First-principles data

| Crystal | Symmetry | System | Theory | Remark | Result |
|---|---|---|---|---|---|
| gas-phase reaction MoH2Cp2 + Si(OH)(OSiH3)3 → MoHCp2(OH) + SiH(OSiH3)3 | - | second reactant: a molecular model of a lone silanol; surface modeled: silica | PW6B95-D3(BJ)//ωB97X-D3(BJ) | not checked against measurements | enthalpy of reaction at 298 K 140.3 kJ mol⁻¹ |
| bare m-HfO2(-111) surface | - | N atom (bonded to 2 C and Hf, and to Hf of the surface; one of 2 alike) of intact adsorbed Hf(NEtMe)4, at a coverage of 0.76/nm² | PBEsol ΔSCF on r2SCAN+rVV10 geometries | not checked against measurements | N 1s binding energy shift vs. N bound to 2 C and Hf in gaseous TEMAH 0.00 eV |
| alpha-quartz SiO2 | P3221 | C on O's site next to C on O's site, charge +1, spin 1/2, about C1 symmetry, nucleus: C with 1 C at 1.30 Å and 2 Si at 1.87 Å, part of the defect and with the most spin | HSE06 hybrid DFT | this charge is never the stable one | smallest-magnitude principal component of the carbon-13 HFC tensor -30.5 MHz; middle principal component of the carbon-13 HFC tensor (ordered by magnitude) -31.0 MHz; principal ¹³C hyperfine coupling constant of largest magnitude 73.1 MHz; core-polarization correction to the ¹³C Fermi-contact hyperfine coupling -38.4 MHz |
| Rh(CO)2⁺ + NO + 2e⁻ channel in electron ionization of gas-phase Rh(CO)2(NO) | - | - | PBE0-D3(BJ)//ωB97X-D3(BJ) | not checked against measurements; a ground state's spin is unsure | thermochemical threshold at 0 K 9.73 eV |
| face-centred cubic Al(111) contact with a 7-atomic-layer rocksalt-structure TaN(111) interlayer, Ta-terminated | - | lowest layer named first, shared in-plane supercell holding 16:13:16 surface cells, peak strain 0.5%, angle between close-packed rows across the lower interface 14°, across the upper 14°, metal on both sides oriented alike | r2SCAN meta-GGA | an idealized interface; a lower structure may exist | interfacial interlayer distance at the upper TaN/Al interface 2.31 Å; shortest N–Al interatomic distance at the upper Al/TaN interface 3.53 Å; shortest Ta–Al interatomic distance at the upper Al/TaN interface 2.64 Å |
| tetragonal (P42/nmc) Hf0.5Zr0.5O2 with uncompensated O vacancies on 3.12% of the O sites | - | ε_xx = ε_yy = +2% referred to the polar phase's (111) plane, this phase's own lowest-energy orientation, one SQS realization, Hf16Zr16O62 | r2SCAN+rVV10 | the tetragonal cell is distorted, and is tetragonal only on average | density 8.163 g/cm3; effective polar optical phonon frequency 237 cm-1 |
| zinc-blende indium phosphide | - | B(i) migration, path: the lowest for long-range travel, charge +1 | HSE06 hybrid DFT | a rival form or path lies close; the same calculation in r2SCAN missed its lab check | migration volume ΔV_m = ∂E_m/∂P -10.3 Å3; strain derivative of the migration barrier for biaxial strain in the (001) plane (tensile positive), minimum over orientations 29 meV/%; rate of change of the diffusion barrier with equibiaxial tensile strain in the (001) plane, highest value over orientations 65 meV/%; lowest (signed) strain coefficient of the migration energy among orientations, under uniaxial tension along [110] 7 meV/%; highest change in migration barrier per unit tensile strain over all orientations, uniaxial stress along [110] 52 meV/% |
| wurtzite beryllium oxide | P63mc | Mo on the Be site | r2SCAN with HSE06 band edges | less sure for a partly filled d or f shell; a charge may not be stable; the host's gap may be too narrow | (-1/-2) double acceptor level above the valence band 8.38 eV; (-1/-2) double acceptor level below the conduction band 1.19 eV |
| gas-phase reaction AlH2Br → AlHBr + H | - | - | CCSD(T)//PBE0-D3(BJ) | not checked against measurements | ΔH_diss(298 K) of the bond 350.3 kJ mol⁻¹ |
| dissociative electron attachment to gas-phase BO yielding O⁻ and B | - | - | r2SCAN-D4//ωB97X-D3(BJ) | not checked against measurements | thermochemical threshold at 0 K 7.09 eV |
| a single Ru adatom at an A step (with a square microfacet), with Al in every third site of its edge, of Ru(0001) | - | - | transition-state theory on PBEsol | the same calculation in r2SCAN+rVV10 missed its lab check on barriers; the added element's arrangement is assumed | terrace diffusion hop rate per path at 25 °C 0.12 s⁻¹; terrace diffusion hop rate per path at 100 °C 61 s⁻¹; terrace diffusion hop rate per path at 250 °C 73000 s⁻¹; terrace diffusion hop rate per path at 400 °C 3.7e+06 s⁻¹ |
| polar orthorhombic (Pca21) ZrO2 with N on 3.12% of the anion sites and compensating vacancies on 1.56% of the O sites | - | (111) film at -2% biaxial strain, Zr32O61N2 cell, single domain, axis 1 the long one and 3 along the polarization as counted from fluorite | DFT (PBEsol) | not checked against measurements | elastic tensor component C44 78 GPa; elastic tensor component C55 81 GPa; elastic tensor component C66 115 GPa |
| clean Si-Co-Si trilayer-terminated CoSi2(111) | - | S atom (in OS; bonded to O, and to Co and Si of the surface) of reacted SOCl2 (split into OS (on Co and Si) and 2 × Cl (on Co and Si)), at a coverage of 0.91/nm² | RPBE ΔSCF on r2SCAN+rVV10 geometries | not checked against measurements; other products may be lower | S 2p3/2 XPS chemical shift with respect to S bound to O and 2 Cl in gas-phase SOCl2, aligned to the vacuum level by adding the adsorbate-free surface's work function -6.02 eV |
| the aqueous cleavage of the Hf-O bond of Hf(OH)3-OHf(OH)3 (a cluster model of HfO2) by OH⁻ | - | 3 further explicit waters, etchant at 1 mol/L, hydrolysis | r2SCAN-D4/SMD//B3LYP-D4 | this method missed its lab check; includes the metal's uptake of water; the metal may hold too few waters; forms with a further bridge, which can be much lower, were left out | reactant-complex free energy at 25 °C, referenced to the free reactants -136.6 kJ mol⁻¹; free energy barrier to Hf–O bond breaking measured from the isolated reactants at 25 °C -88.3 kJ mol⁻¹; Gibbs free energy change from the separated reactants to the product complex at 25 °C -88.1 kJ mol⁻¹ |
| the gas-phase ion-pair formation e⁻ + Rh(O)H2 → Rh(O)H⁺ + H⁻ + e⁻ | - | - | CCSD(T)//ωB97X-D3(BJ) | not checked against measurements; some of this molecule's thresholds have a large triples correction | thermochemical threshold at 0 K 10.92 eV |
| Au3Cd | Pm-3m | - | RPBE | not checked against measurements | ballistic conductance per unit area across the (001) plane 0.811 ×10¹⁵ S/m²; ballistic conductance per unit area across the (110) plane 0.848 ×10¹⁵ S/m²; ballistic conductance per unit area across the (111) plane 0.823 ×10¹⁵ S/m²; ballistic conductance per area, mean over all planes 0.825 ×10¹⁵ S/m² |
| F adsorbed on clean diamond C(100)-2×1 with unbuckled dimers, 11.9 atoms/nm² | - | 1.01 nm² slab cell | HSE06//r2SCAN+rVV10 | r2SCAN+rVV10 missed its lab check on level shifts; r2SCAN+rVV10's magnetism here may be an artefact | vacuum level shift relative to the unmodified surface, referenced to the electrostatic potential deep in the slab 1.43 eV |
| gaseous IF5 | - | - | PBE0-D3(BJ) | - | smallest I-F interatomic distance, central atom to ligand 1.820 Å; largest I-F separation between central I and a ligand F 1.882 Å; partial charge on the central I from IAO population analysis 2.84 e; net Bader charge on the I center 3.20 e |
| α-alumina | - | O monovacancy complexed with the H interstitial, charge 0, spin 1/2, about C1 symmetry, nucleus: Al with 1 H at 1.81 Å and 5 O at 1.85 to 2.04 Å, 3.6 Å from the atom with the most spin | HSE06 hybrid DFT | this charge is never the stable one | quadrupole coupling constant C_Q(²⁷Al) 4.23 MHz; asymmetry parameter of the electric-field-gradient (EFG) tensor 0.27; site spin magnetisation (Voronoi-cell integration) 0.013 electrons; integrated s spin density inside the atomic PAW sphere 0.005 electrons; N_p↑ − N_p↓ in the atom's PAW sphere 0.005 electrons; integrated d spin density inside the atomic PAW sphere 0.003 electrons |
| clean (110) surface of NiAl | - | reaction [C6H6N]* + Hf(NMe2)4 → NMe2* + [C6H6N]Hf(NMe2)3 (Hf(NMe2)4 = tetrakis(dimethylamido)hafnium) at a full inhibitor layer of aniline (bound by aniline → C6H6N* + ½ H2; 4.3 per nm²), less one molecule per cell,, in-plane cell area 0.92 nm² | optB88-vdW//r2SCAN+rVV10 | not checked against measurements | final-state energy with products adsorbed, relative to reactants at infinite separation 0.53 eV; ΔE_rxn (separated reactants → separated products) 0.29 eV |
| amorphous In-Ga-Zn-O (In:Ga:Zn = 2:1:1) | - | O atom (bonded to 2 In and 1 Zn; 3.39 Å from the defect) at an O vacancy (charge 0; the missing O was bonded to 4 In; nearest metals In at 1.7 Å, In at 1.9 Å, In at 2.4 Å, In at 2.7 Å and In at 3.6 Å) | r2SCAN meta-GGA | not checked against measurements; a learned potential made the glass; with the core hole its sign may differ | initial-state contribution to the O 1s binding energy shift from the average over O atoms in the defect-free film -0.04 eV; initial-state O 1s core-level binding energy shift relative to the same atom in the defect-free structure -0.07 eV |
| amorphous SiCN:H with a hydrogen content of 39 at.% (simulation cell Si36N22C28H54) | - | reaction Si-C + NH3 → Si-NH2 + H-C of one molecule with one Si-C bond, for a single 1.89 Å bond selected for a low-lying final state, target Si attached to 1 H, 1 N and 2 C, leaving C to 1 H and 3 Si at 90°, 110° and 146° to the bond | PBE0-D3(BJ) on r2SCAN+rVV10 geometries | the glass is a bond-switching model | calculated E_g (Γ point, unreacted cell without the molecule) 5.49 eV; calculated HOMO–LUMO gap of the reactant-complex cell at Γ 5.46 eV; calculated transition-state band gap at Γ 5.05 eV; calculated zone-centre energy gap of the cell at the product geometry 5.50 eV |
| CH3CH(CH3)CH3 on Al-terminated Al3Ti(110) | - | - | r2SCAN+rVV10//rev-vdW-DF2 | the same calculation in rev-vdW-DF2 missed its lab check | E_ad (negative = bound) -0.33 eV; formation energy relative to CH4(g) and H2(g) 1.82 eV |
| antipolar orthorhombic Pbca ZrO2 with cation fractions of 3.12% lutetium and 3.12% tantalum | - | fully relaxed Zr30LuTaO64 supercell, one special quasi-random structure | r2SCAN meta-GGA | not checked against measurements | energy above the polar orthorhombic phase (Pca2_1) -10.4 meV per formula unit |